Simulation summary

Compound; Symmetry; Case; Theory; Remark; Result
(-111)-oriented monoclinic ZrO2 after surface hydroxylation (4.5 × 10¹⁴ OH/cm² in bridging sites); -; "Zr atom (in C6H18N3Zr; bonded to 3 N, and to 2 O of the surface) of the adsorbed product of the step O-H* + Zr(NMe2)4 → O-Zr(NMe2)3* + HNMe2, adsorbate coverage of 0.75 per nm²"; HSE06 ΔSCF on r2SCAN+rVV10 geometries; "its lab check passed, but had no case like this; the product may have lower forms; less sure for a transition metal in a compound"; Zr 3d5/2 relative binding energy (substrate line set to zero) -0.87 eV
bare Ru(0001); -; "band of the C-C stretch of CH bonded to two C and Ru (mixed with the bend of CH bonded to two C and Ru; the 3rd highest in wavenumber of 4 such; one mode per cell) at the reacting site after the step aniline → NHPh* + H* (aniline dissociates at a bond to H), 1.0 nm² cell"; PBEsol; the product may have lower forms; mean bond distance of the stretching bonds 1.442 angstrom
fluorine ad-atom on a single freestanding sheet of 2H-phase WS2; -; -; dielectric-dependent range-separated hybrid r2SCAN; such values missed their lab check; "(0/+1) thermodynamic transition level above the valence band edge 0.87 eV; (0/+1) thermodynamic transition level below the conduction band edge 2.06 eV; vacuum-aligned ε(+1/0) -5.56 eV; (-1/0) thermodynamic transition level above the valence band edge 1.55 eV; (-1/0) thermodynamic transition level below the conduction band edge 1.38 eV; vacuum-aligned ε(0/-1) -4.88 eV"
SiH2CH3 adsorbed on Sc/Si-terminated ScSi(010) (axes c < a < b); -; -; RPBE//rev-vdW-DF2; "the same calculation in rev-vdW-DF2 missed its lab check; the program warned about an electronic state"; E_f [CH4(g)/SiH4(g)/H2(g) reference] -0.15 eV
gaseous Zr(CF3)(OMe)3; -; name: trimethoxo(trifluoromethyl)zirconium; binary-encounter-Bethe (BEB) theory on Hartree-Fock orbitals with an ωB97M-V threshold; "not checked against measurements; Hartree-Fock's electronic state may differ from DFT's"; "rate coefficient for ionization by electron impact (Maxwell–Boltzmann distribution, k_BT_e = 2 eV) 1.9e-16 m³/s; rate coefficient for ionization by electron impact (Maxwell–Boltzmann distribution, k_BT_e = 3 eV) 2e-15 m³/s; rate coefficient for ionization by electron impact (Maxwell–Boltzmann distribution, k_BT_e = 5 eV) 1.6e-14 m³/s; rate coefficient for ionization by electron impact (Maxwell–Boltzmann distribution, k_BT_e = 10 eV) 1e-13 m³/s"
porous carbon-doped oxide (SiCOH) with a methyl-to-silicon ratio of 2:3 (Si27C18O45H54 supercell); -; one Ar atom, static structure, most stable location in one simulation box, center-to-nearest-atom distance in undisturbed glass: 2.85 Å, shortest contact: Ar···H 2.89 Å; r2SCAN+rVV10; the glass is a bond-switching model; "QTAIM charge of Ar 0.00 e; displacement of the most displaced atom of the amorphous host 0.19 angstrom; deformation energy of the glass 0.01 eV"
amorphous-phase InGaZnO4; -; O atom (bonded to 1 In and 2 Ga at 1.83 to 2.10 Å), sample 4, generated by quenching, no defect introduced; r2SCAN with semicore states; "such values missed their lab check; a learned potential made the glass"; nuclear quadrupole coupling constant C_Q of ¹⁷O 4.79 MHz
Al(NMe2)3 adsorbed on Si(100)-(2×1), with one OH and one H on each dimer, and every OH on the same side of the row; -; molecularly adsorbed at 0.85 per nm²; rev-vdW-DF2//r2SCAN+rVV10; "not checked against measurements; counts from the monomer, though the vapour can be largely dimers; at best metastable, as a reacted form is lower in r2SCAN+rVV10"; ΔE_ads (negative means binding) -1.42 eV
wurtzite GaN doped with 4.17% Sc on the cation sites; -; σ = 0, single SQS configuration, Ga46Sc2N48; LDA; not checked against measurements; "clamped static relative permittivity perpendicular to the c axis 9.88; static dielectric constant parallel to c at constant strain, ε∥^S 10.96"
a-InZnO (In:Zn = 1:1); -; "O atom (bonded to 2 In and 1 Zn; to 2 In and 2 Zn without the defect; 2.68 Å from the defect) at an O vacancy (charge 0; the missing O was bonded to 1 In and 3 Zn; nearest metals In at 1.7 Å, Zn at 1.7 Å, Zn at 1.7 Å, Zn at 2.6 Å and Zn at 3.3 Å)"; r²SCAN; "not checked against measurements; a learned potential made the glass; with the core hole its sign may differ"; "O 1s BE shift (initial state only) vs. mean O BE of the defect-free film -0.40 eV; initial-state O 1s core-level shift (CLS) from the same atom's binding energy in the pristine structure -0.40 eV"
Si(001)-2x1:Cl; -; "reaction P(SiH3)3(g) + Cl* → P(SiH3)2* + SiH3Cl(g) (exchange with a surface group; the two bonds swap partners) at a surface Ge atom next to Si, slab model with a 2.36 nm² lateral cell"; rev-vdW-DF2//r2SCAN+rVV10; not checked against measurements; "ΔE_ads before reaction (negative if bound) -0.32 eV; reaction energy from separated reactants to separated products -0.29 eV; reaction energy excluding product desorption (separated reactants to adsorbed products) 0.05 eV"
a-InGaZnO (In:Ga:Zn = 3:1:1) with one O atom replaced by N; -; O site originally coordinated by three Zn (1.96, 2.06, 2.14 Å) and one In (2.08 Å); DD-PBE0; "a learned potential made the glass; not checked against measurements, and a related check on crystals missed; one site in one model"; "ΔE for filling V_O with ½N2 (q = 0 → -1, EF = E_CBM, negative if favorable) 0.95 eV; ΔE for filling V_O with ½N2 (q = +2 → -1, EF = E_CBM, negative if favorable) 0.38 eV"
H2O2 + SiH(GeH3)(SiH3)2 → H2O + SiH(GeH3)(SiH3)(OSiH3) (in water); -; 1 mol dm⁻³ in pure water, undissociated forms, no explicit solvent; LC-ωPBE-D3(BJ)/SMD//B3LYP-D4; checked against only a few measurements; G(products) − G(reactants) at 25 °C -468.8 kJ mol⁻¹
the second intermediate in the aqueous cleavage of the Ti-N bond of Ti(OH)3-NH2 (a cluster model of the oxidised surface of a nitride of Ti) by HF2⁻; -; "3 further explicit waters, etchant at 1 mol/L, a path on which the metal first binds the new group; at this point: with the bond whole and a new group other than water on the metal"; ωB97M-V/SMD//B3LYP-D4; -; "bond order (Wiberg) of the Ti–N linkage to the departing fragment 0.36; intrinsic atomic orbital partial charge on the central titanium atom 1.44 e; intrinsic atomic orbital (IAO) charge of the departing nitrogen -0.79 e"
4H-carborundum; No. 186; Sc atom occupying a C lattice site (Sc_C), 4H phase, 1×10²⁰ cm⁻³ of off-center Sc_C(h) in the +1 charge state, akin to a vacancy-interstitial complex, without electron-phonon scattering, orientationally averaged; PBEsol (partly with r2SCAN force constants) + T-matrix and Boltzmann transport; "the same calculation in r2SCAN missed its lab check on dopants that give free carriers; the defect's scattering is probably a little low; from a small supercell, whose images affect the defect strongly"; "300 K lattice thermal conductivity with phonon MFPs boundary-limited to 20 nm 19.9 W m⁻¹ K⁻¹; 300 K lattice thermal conductivity with phonon MFPs boundary-limited to 100 nm 37.6 W m⁻¹ K⁻¹; 300 K lattice thermal conductivity with phonon MFPs boundary-limited to 1000 nm 71.2 W m⁻¹ K⁻¹"
Si2N2O; Cmc21; interstitial Cu, in the lowest form on its migration path; HSE06; not checked against measurements; "relaxation volume (charge state +1, electron reservoir at the VBM) -6.7 Å³; relaxation volume of the defect with charge +1, electron chemical potential at the CBM 2.5 Å³"
Si-terminated NbSi2(10-12) with O at the transition state for inward diffusion; -; the most weakly bound atom of an adsorbed layer of 4.9 O atoms/nm² (5 per cell), with the others left on the surface, between its most stable site up to 2.15 Å deep and that 2.15 to 4.3 Å deep; rev-vdW-DF2; -; "O height above the topmost atoms of the clean surface -2.92 angstrom; shortest O–Si distance 1.66 angstrom; shortest O–Nb distance 1.99 angstrom; r(O···O) to the closest other O in the layer 3.31 angstrom; Bader effective charge of O -1.54 e"
monoclinic HfO2(001), hydroxylated, with 7.6 bridging OH groups per square nanometre; -; etch step *Hf + *OH + HI(g) → *Hf-I + H2O(g) (HI turning OH into H2O), periodic surface cell, 1.06 nm² in area; r2SCAN+rVV10; not checked against measurements; "adsorption energy of the reactant in the initial state, negative when bound -0.48 eV; reaction energy from the separated reactants to the separated products 0.29 eV; E(adsorbed products) − E(separated reactants) -0.98 eV; product desorption energy 1.27 eV"
B2 NiAl; Pm-3m; Ta on Al's site; RPBE; not checked against measurements; "Ω_rel 6.8 Å³; strain derivative of the formation energy under tensile biaxial strain in the (001) plane -43 meV/%; slope of defect formation energy vs. axial tensile strain, uniaxial stress in the [100] direction -13 meV/%"
quartz (silicon(IV) oxide); No. 154; Cr atom occupying a Si lattice site (Cr_Si); r2SCAN with HSE06 band edges; "such peaks were too low in GaN; this method missed its lab check on levels"; Eem (radiative h⁺ capture, initial charge -1) 3.65 eV
gaseous Ru(CO)3(NMe3); -; name: tricarbonyl(trimethylamine)ruthenium; PBE0-D3(BJ)//ωB97X-D3(BJ); not checked against measurements; "vertical IE 7.45 eV; adiabatic ionisation potential (AIP) 6.60 eV; EA_vert 0.41 eV; adiabatic EA 0.73 eV; anion VDE 1.37 eV"
Ba-doped tetragonal (P42/nmc) ZrO2 with Ba on 3.12% of cation sites and compensating vacancies on 1.56% of O sites; -; on a (111) polar-phase template at +1% epitaxial strain, in its own energetically favored orientation, one Zr31BaO63 quasirandom configuration; r²SCAN; "not checked against measurements; the tetragonal cell is distorted, and is tetragonal only on average"; "minimum pseudocubic lattice parameter 5.128 angstrom; middle pseudocubic lattice parameter 5.151 angstrom; max(apc, bpc, cpc) 5.236 angstrom"
first intermediate in the HF-assisted hydrolysis of the Si-N bond of the silicon nitride cluster model Si(NH2)2F-NHSiH3 in aqueous solution; -; "3 further explicit waters, etchant at 1 mol/L, associative path; at this point: adduct"; ωB97M-V/SMD//B3LYP-D4; -; "bond order (Wiberg) of the Si–N linkage to the departing fragment 0.78; intrinsic atomic orbital partial charge on the central silicon atom 1.81 e; intrinsic atomic orbital (IAO) charge of the departing nitrogen -1.18 e; WBI of the newly formed Si–O bond 0.44"
wurtzite GaN doped with 25% Dy on the cation sites; -; σ = 0, single SQS configuration, Ga36Dy12N48; HSE06; not checked against measurements; thickness coupling coefficient kt² 7.0 %
gas-phase ligand exchange Pt(MeCp)(CH3)3 + SiH3N(CH3)2 → Pt(N(CH3)2)(MeCp)(CH3)2 + SiH3CH3; -; -; transition-state theory with Eckart tunneling on ωB97M-V//ωB97X-D3(BJ); not checked against measurements; "log10 of the per-collision reaction probability at 100 °C in the high-pressure limit -34.2; log10 of the per-collision reaction probability at 200 °C in the high-pressure limit -28.7; log10 of the per-collision reaction probability at 300 °C in the high-pressure limit -25.1; log10 of the per-collision reaction probability at 400 °C in the high-pressure limit -22.5"
Chevrel-phase AgMo6Se8; -; at the r2SCAN equilibrium geometry; r2SCAN+SOC + Boltzmann transport with a constant mean free path; the same calculation in r2SCAN missed its lab check; "ordinary Hall effect (OHE) coefficient in a weak a-axis magnetic field at 295 K (negative for electrons) -1.33 ×10⁻¹⁰ m³/C; ordinary Hall coefficient R0 in the low-field limit (T = 295 K, H ∥ c, negative for electrons) -5.12 ×10⁻¹⁰ m³/C; orientation-averaged normal Hall coefficient at 295 K (low field, negative for n-type conduction) -2.60 ×10⁻¹⁰ m³/C"
Ti(NH3)Cl2 adsorbed on N/Ti-terminated TiN(100); -; -; rev-vdW-DF2; -; "Bader net charge Q_ads -0.03 e; adsorption-induced work function shift Δφ for a surface area of 1.07 nm² per adsorbate -0.20 eV; largest harmonic frequency of the adsorbed species 3461 1/cm"
gas-phase reaction RhCp(CO)(thf) → RhCp(CO) + THF; -; thf: tetrahydrofuran; PBE0-D3(BJ); -; "Rh-O internuclear distance to the outgoing ligand in the undissociated reactant 2.154 angstrom; cumulative Wiberg-Mayer bond order of the leaving ligand to the remaining fragment 0.24; relaxed bond stiffness (inverse compliance) of the bond being cleaved 108 N/m; Bader charge of the leaving ligand in the reactant 0.08 e; unrelaxed electronic dissociation energy 102 kJ mol⁻¹"
ionizing electron–BCl2(PH3) collision producing BCl2 + PH3⁺ + 2e in the gas phase; -; -; PBE0-D3(BJ)//ωB97X-D3(BJ); not checked against measurements; 0 K thermochemical threshold energy 10.74 eV
e + Mo(NH2)3 → NH2 + Mo(NH2)2+ + 2e (dissociative ionization, gas phase); -; -; ωB97M-V//ωB97X-D3(BJ); not checked against measurements; 0 K thermochemical threshold energy 10.44 eV
a-InGaZnO (In:Ga:Zn = 5:1:6); -; O atom (neighbours Zn at 1.96 Å (which has 5 O), Zn at 2.05 Å (4 O), In at 2.16 Å (6 O), In at 2.24 Å (5 O)), defect-free, melt-quenched sample 1, broadened by 1 eV, energy scale aligned to the experimental peak of ZnO; r2SCAN with a full core hole; "such values missed their lab check; a learned potential made the glass"; "X-ray absorption onset E_onset at the O K edge (0.25 Mb criterion) 531.47 eV; center of gravity of the O K-edge absorption from 528 to 548 eV 538.53 eV; O K-edge XAS peak position (1st of 3 peaks) 534.0 eV; O K-edge photoabsorption peak location (no. 2 of 3) 538.4 eV; photon energy at the 3rd of 3 O K-edge absorption maxima 545.9 eV"
free pair of neutral calcium and manganese atoms; -; lowest electronic state found, relative to the separated-atom limit; scalar-relativistic PBE0; not checked against measurements; "E_int at R = 1.1 Å 42.10 eV; E_int at R = 1.2 Å 27.10 eV; E_int at R = 1.3 Å 17.59 eV; E_int at R = 1.4 Å 11.55 eV; E_int at R = 1.5 Å 7.614 eV; E_int at R = 1.6 Å 5.259 eV"